Within r2SCAN, Ba2PbSiSe6 in C2, no. 5 (remark: doubtful: the cell and its end members may not have kept one structure) is found to have an enthalpy of mixing ΔH_mix from the C2/m end members BaSiSe3 and BaPbSe3 of 35.51 meV/atom.